DFT results

Compound  Space group  Theory  Mean distance from Rb to its 14 nearest neighbours [Å]  Mean distance from K to its 14 nearest neighbours [Å]
monoclinic KRbSrCd₂S₄  No. 8  r2SCAN  3.766  3.758